Calculations on a C atom (bonded to 3 H and Si; one of 3 alike) of intact adsorbed SiMe3Cl on β-Ga₂O₃ (010) surface without adsorbates (coverage 0.73 per nm²) with r²SCAN on r²SCAN+rVV10 geometries (remark: the surface is metastable, as it has a lower form; at best metastable, as a reacted form is lower) yield a ground-state partial charge on C from Bader analysis of -0.76 e, an atoms-in-molecules (AIM) charge on C with the core vacancy present and its charge counted of -1.40 e, an adsorbate's uptake of Bader electrons in response to core ionisation (overstates the charge transfer) of 0.10 and a spread of the C 1s initial-state shifts across like atoms (highest minus lowest) of 0.52 eV.
Calculations on an O atom (neighbours In at 2.10 Å (which has 5 O), In at 2.10 Å (4 O), In at 2.26 Å (5 O), In at 2.34 Å (5 O); 2.89 Å from the defect) at an O vacancy holding one H (charge 0; as H on metal; the missing O was bonded to 4 In; nearest metals In at 2.4 Å, In at 2.5 Å, In at 2.5 Å, In at 2.5 Å and In at 2.6 Å) in amorphous In2O3 with HSE06 on r²SCAN geometries (remark: not checked against measurements; a learned potential made the glass; it may ionize in a larger cell; this form is never the stable one in HSE06) yield an isotropic component of the ¹⁷O hyperfine tensor of -54.3 MHz, a principal value of A(¹⁷O) with the smallest magnitude of -44.7 MHz, a ¹⁷O hyperfine tensor eigenvalue of second-largest magnitude of -44.8 MHz and a ¹⁷O hyperfine coupling A_zz (largest-magnitude principal value) of -73.4 MHz.
Calculations on the reaction Br* + H* → HBr(g) (recombinative desorption) at the two atoms of one dimer (Ge-Br and Sn-H) on otherwise Cl-covered Ge(001)-2×1 (2.56 nm² cell) with r²SCAN+rVV10 yield a transition-state interatomic distance of the Br–H bond made in the reaction of 1.65 Å, a TS bond length of the Sn–H bond that is cleaved of 2.13 Å, a TS bond length of the Ge–Br bond that is cleaved of 2.57 Å and a lower bound on the imaginary vibrational wavenumber of the transition state of 356 cm⁻¹.
Calculations on an In atom (bonded to 5 O; to 6 O without the defect; 3.22 Å from the defect) at interstitial H (charge +1; as a hydroxyl; nearest metals Ga at 2.4 Å, Ga at 2.5 Å, Ga at 2.9 Å, In at 3.0 Å and Ga at 3.1 Å) in amorphous In-Ga-O with In:Ga = 1:5 with LAK on r²SCAN geometries (remark: such values missed their lab check, which had only other elements; a learned potential made the glass; includes a lasting rearrangement of the glass) yield a ¹¹⁵In NQCC (C_Q) of 313 MHz.
Calculations on an Ir_Sb center in stibnite diantimony trisulfide (space group Pnma) (on the 4c site with 5 S neighbours at a mean 2.70 Å) with r²SCAN+rVV10 (remark: this charge state isn't settled) yield a minimum Ir–S interatomic distance in charge state -4 of 2.35 Å and a magnitude of the Ir displacement from its lattice site for defect charge -4 of 0.42 Å.
With HSE, we obtain for Ti_Mg-F_O in magnesium monoxide (charge +1, spin 1, about C4v symmetry, nucleus: Ti with 5 O at 2.13 to 2.16 Å and 1 F at 2.24 Å, part of the defect and with the most spin) (remark: transition-metal guests' couplings missed their lab check; much of the isotropic part may be the PAW potential's error; the orbital term is left out, and may be large) a ⁴⁷Ti isotropic hyperfine coupling constant of 40.9 MHz.
Calculations on a Zn_Hf center in ordered Hf₀.₅Zr₀.₅O₂ (space group Pc) (net spin 1 μB at charge -1 and 0 μB at charge -2) with DD-r²SCAN (remark: one charge is never the lowest (negative U); the host also self-traps holes; such values missed their lab check) yield a vertical optical emission energy, defect to valence band, charge -2 before capture of 0.28 eV and a Franck-Condon photoionization energy for hole release from charge -1 of 2.92 eV.
Calculations on In dopant on the Ga sublattice at the P-core Lomer dislocation (pure edge) in gallium monophosphide (space group F4̄3m) (Burgers vector 1/2⟨110⟩, line along ⟨110⟩, glide plane (001), core structure: 5/7 ring, one defect per 15.4 Å of line) with HSE06 on r²SCAN geometries (remark: the same calculation in r2SCAN missed its lab check in Si; the crystal between the cell's cores is strongly sheared) yield a defect–dislocation binding energy for q = 0, positive for attraction of 0.63 eV.
Calculations on an O vacancy in the near-interface region of amorphous SiO₂ on a single MoS₂ layer (4.5 Å into the amorphous SiO2 from interface 1, total charge 0, reaction: Si-Si + H2O → Si-OH + H-Si) with r²SCAN+rVV10 (remark: one path at one site in one model; may include a change elsewhere in the stack; the products have a lower arrangement; not checked against measurements) yield a relative energy of the final state (zero: separated neutral site and H₂O gas molecule) of -1.30 eV.
With HSE06 on r²SCAN geometries, we obtain for an O atom (bonded to 2 In and 1 Ga; 3.12 Å from the defect) at an O vacancy holding one H (charge +1; as H on metal; the missing O was bonded to 2 In, 1 Ga and 1 Zn; nearest metals Ga at 1.9 Å, Zn at 2.1 Å, In at 2.3 Å, In at 2.7 Å and In at 3.2 Å) in non-crystalline In–Ga–Zn oxide with [In]:[Ga]:[Zn] = 3:2:1 (remark: such values missed their lab check; a learned potential made the glass) a ¹⁷O quadrupolar coupling constant C_Q of 4.58 MHz.
With r²SCAN, we obtain for an O atom (bonded to 2 Ga and 1 Zn; 3.85 Å from the defect) at an O vacancy (charge +2; the missing O was bonded to 2 Ga and 1 Zn; nearest metals Zn at 2.6 Å, Zn at 3.0 Å, Ga at 3.1 Å, Ga at 3.2 Å and Ga at 3.6 Å) in amorphous Ga-Zn oxide (Ga:Zn = 2:1) (remark: not checked against measurements; a learned potential made the glass; without the cell's charged background, about 0.2 eV higher per unit of positive charge; with the core hole its sign may differ) an O 1s binding energy shift in the initial-state approximation, relative to the O mean in the pristine film of -0.12 eV and an initial-state O 1s core-level binding energy shift relative to the same atom in the defect-free structure of 0.02 eV.
With RPBE-D3(0) on r²SCAN+rVV10 geometries, we obtain for one N atom on a free-standing trigonal-prismatic (1H) MoS₂ monolayer with one upper-plane S atom exchanged for O (remark: barely checked against measurements; bonds of the sheet break open) a relative energy at the most stable site, ½ N₂ reference of 3.64 eV and a deepest-site energy referenced to an adatom on the defect-free sheet of 0.04 eV.
With HSE, we obtain for F on O's site next to Zr on La's site in hexagonal La2O3 (space group P-3m1) (in its lowest form at each charge) (remark: not checked against measurements) a P_min (q = 0), lowest principal value of the elastic dipole tensor P_ij (P > 0 for expansion) of -2.2 eV, a P_2 (q = 0), elastic dipole tensor eigenvalue with P_1 ≤ P_2 ≤ P_3 (positive for expansion) of 1.2 eV and a largest principal value of the elastic dipole tensor in charge state 0 (positive for lattice expansion) of 3.5 eV.
With optB88-vdW//rev-vdW-DF2, we obtain for the transfer of one hydrogen atom from HCOOH* to the surface, leaving COOH*, on Ru(101̄5) initially covered with 1.8 EtCp groups/nm² (1.69 nm² cell) (remark: the same calculation in rev-vdW-DF2 missed its lab check on clean surfaces' barriers; an adsorbed state may be short-lived; the saddle is mainly another motion than the bond's breaking) a transition-state energy relative to the adsorbed reactant of 0.17 eV.
With r²SCAN+rVV10//rev-vdW-DF2, we obtain for the reaction Ni(CH2CHCH2)(Cp)* → Ni(CH2CHCH2)* + (Cp)* on Si-terminated NiSi2(111) precovered with 7.8 Cl per nm² (1.15 nm² cell) (remark: the same calculation in rev-vdW-DF2 missed its lab check on clean surfaces' barriers; the surface itself rearranges; the layer rearranges into a higher form than its reference, and a lower one may exist; DFT didn't follow the whole path; it binds differently on the clean surface; the clean surface's value is doubtful) a coverage-induced shift of the transition-state energy from its clean-surface value, both relative to the gas phase of 3.39 eV.
With HSE06 on r²SCAN+rVV10 geometries, we obtain for a parallel bilayer of CdI₂-type ZnBr₂ on ZrSe₂, strained to a common lattice, AbC BcA stacked (sites lettered from the bottom, anions in capitals, strained to a common lattice) (remark: not checked against measurements) a VB edge position at Γ relative to E_vac on the upper side of -6.072 eV, a proportion of the valence-band-edge state localised in layer 1 from the bottom of 100 %, a proportion of the valence-band-edge state localised in layer 2 from the bottom of 0.00 %, a conduction band minimum at M relative to the top vacuum level of -4.985 eV, a layer-resolved CBM weight (layer 1, numbered bottom to top) of 100 % and a layer-resolved CBM weight (layer 2, numbered bottom to top) of 0.00 %.
Calculations on the elementary step Hf(NH)Br₄* + H* → Hf(NH)Br₃* + HBr* on Hf/N-terminated HfN(100) with harmonic transition-state theory on rev-vdW-DF2 (remark: this method missed its lab check on barriers; a much lower path may exist; the path's real top is probably higher; only an estimate, as no saddle converged; a reactant or product has no intact minimum) yield a log10 of the forward rate coefficient in s⁻¹ per surface site at 200 °C, for unit coverages of the reactants of -11.0, a log10 of the forward rate coefficient in s⁻¹ per surface site at 300 °C, for unit coverages of the reactants of -6.8 and a log10 of the forward rate coefficient in s⁻¹ per surface site at 400 °C, for unit coverages of the reactants of -3.8.
Calculations on a Mo_Ga center in gallium mononitride (charge +2, spin 1/2, about Cs symmetry, nucleus: N with 1 Mo at 1.93 Å and 3 Ga at 2.03 Å, 1.93 Å from the atom with the most spin) with PBEsol on HSE06 geometries yield a ¹⁴N isotropic hyperfine coupling constant of -2.21 MHz, a ¹⁴N dipolar HFCC A_dip (A∥ = A_iso + 2A_dip) of 2.46 MHz, a ¹⁴N quadrupole coupling constant e²qQ/h of 0.73 MHz and a Voronoi spin population of the atom of 0.050 electrons.
Calculations on an ordered monolayer of the thiol C10H5F17S (R-SH → RS* + ½ H2, R = 1H,1H,2H,2H-perfluorodecyl) on bare β-Mo₂N-type tetragonal W₂N(001) (3.64 molecules per nm², 2 per cell) with optB88-vdW on rev-vdW-DF2 geometries (remark: not checked against measurements; the uncoated surface has a lower, rebuilt form) yield a ΔE_rxn per molecule (vs uncoated surface + gas, negative if favourable) of -3.33 eV.
With B3LYP-D4/C-PCM, we obtain for the first transition state in the aqueous cleavage of the Si-O bond of Si(C(CH3)3)(CH3)2-OSiH3 (a cluster model of a silylated oxide or low-k film) by OH⁻ (3 further explicit waters, etchant at 1 mol/L, associative path; at this point: Si-O forms) a Si(central)–O(leaving) bond length of 1.756 Å, an unsigned wavenumber of the imaginary mode of 129 cm⁻¹, a length of the partially formed Si-O bond of 2.351 Å and an angle between the incoming and leaving groups at the reaction center of 169 °.
With PBEsol on r²SCAN+rVV10 geometries, we obtain for N in place of O at the 180° domain wall on (010) in polar orthorhombic (Pca21) HfO2 (with the tetragonal pattern kept and the polar layers in register, at -2% biaxial strain across the polar axis, charge -1, defect at (0.25, 0.75, 0.25) of the non-polar parent's cell, 3-fold O site, one defect per 52 Å² of wall, wall moving with oxygen staying in its cation tetrahedron) (remark: not checked against measurements) a barrier to domain-wall motion in the defect-free reference, same wall area of 0.131 eV.
With r²SCAN on r²SCAN+rVV10 geometries, we obtain for a C atom (in CH3; bonded to 3 H, and to O of the surface; one of 2 alike) of reacted AlMe3 (split into CH3Al (on O), CH3 (on O) and CH3CuO (with CuO from the slab, with no bond to the surface)) on bare Cu₂O (111) substrate (coverage 0.81 per nm²) (remark: another termination may be more stable; the surface is metastable, as it has a lower form; includes a rearrangement of the slab; other products may be lower) a ground-state partial charge on C from Bader analysis of 0.52 e and a spread of the C 1s initial-state shifts across like atoms (highest minus lowest) of 0.17 eV.
Calculations on grain boundary diffusion of B along the Σ3(111)[11̄0] symmetric tilt boundary of fcc Rh with r²SCAN (remark: this method missed its lab check) yield an energy of B in the substitutional position above its ground-state configuration there of 1.12 eV and a relative energy of interstitial B, referenced to the most stable B state there of 0.00 eV.
Calculations on a Re_Ge center in cristobalite-like germanium(IV) selenide (space group I4̄2d) with HSE yield a PL band width W(300 K) for electron capture by the +1 state of 0.27 eV.